## AlC2PZr4 (P-6m2, No. 187)
DFT-r2SCAN results
colour CIELAB (L*): 73
colour CIELAB (a*): 1
colour CIELAB (b*): 0.00
colour CIELAB (C*): 1

## La3Mg2Ni4 (C2/m, No. 12)
DFT-r2SCAN results
colour CIELAB (L*): 79
colour CIELAB (a*): 1
colour CIELAB (b*): 1
colour CIELAB (C*): 1

## Bi (Cmcm)
r2SCAN+rVV10 results
colour CIELAB (L*): 91
colour CIELAB (a*): 0.00
colour CIELAB (b*): 2
colour CIELAB (C*): 2

## CuLaRuY (F-43m, No. 216)
DFT-r2SCAN results
colour CIELAB (L*): 78
colour CIELAB (a*): 0.00
colour CIELAB (b*): 6
colour CIELAB (C*): 6

## RhTa4W3 (Pmmm, No. 47)
DFT-r2SCAN results
colour CIELAB (L*): 82
colour CIELAB (a*): 0.00
colour CIELAB (b*): 7
colour CIELAB (C*): 7

## La2RuGa2 (C2/m)
DFT-r2SCAN results
colour CIELAB (L*): 79
colour CIELAB (a*): -2
colour CIELAB (b*): 1
colour CIELAB (C*): 2

## BiInPt5 (P4/mmm, No. 123)
DFT-r2SCAN results
colour CIELAB (L*): 85
colour CIELAB (a*): -2
colour CIELAB (b*): 5
colour CIELAB (C*): 5

## Hf3N (P6322, No. 182)
DFT-r2SCAN results
colour CIELAB (L*): 73
colour CIELAB (a*): 1
colour CIELAB (b*): -2
colour CIELAB (C*): 2

## BaGeNi (Pnma, No. 62)
DFT-r2SCAN results
colour CIELAB (L*): 71
colour CIELAB (a*): 0.00
colour CIELAB (b*): 7
colour CIELAB (C*): 7

## SrLaIn (P63/mmc)
DFT-r2SCAN results
colour CIELAB (L*): 79
colour CIELAB (a*): 0.00
colour CIELAB (b*): 7
colour CIELAB (C*): 7

## YScPdPt (Amm2)
DFT-r2SCAN results
colour CIELAB (L*): 75
colour CIELAB (a*): 1
colour CIELAB (b*): 4
colour CIELAB (C*): 4

## Ge3SiTi2 (C2221, No. 20)
DFT-r2SCAN results
colour CIELAB (L*): 76
colour CIELAB (a*): 2
colour CIELAB (b*): -2
colour CIELAB (C*): 3

## AuSr2 (Pnma, No. 62)
DFT-r2SCAN results
colour CIELAB (L*): 86
colour CIELAB (a*): -6
colour CIELAB (b*): 9
colour CIELAB (C*): 11

## LaRhPtSn2 (P4/nmm)
DFT-r2SCAN results
colour CIELAB (L*): 77
colour CIELAB (a*): -1
colour CIELAB (b*): 9
colour CIELAB (C*): 9

## BaIrMg2 (Cmcm, No. 63)
DFT-r2SCAN results
colour CIELAB (L*): 77
colour CIELAB (a*): 3
colour CIELAB (b*): 0.00
colour CIELAB (C*): 3

## Cu6LuO8 (Fm-3m, No. 225)
DFT-r2SCAN results
colour CIELAB (L*): 52
colour CIELAB (a*): 5
colour CIELAB (b*): -1
colour CIELAB (C*): 5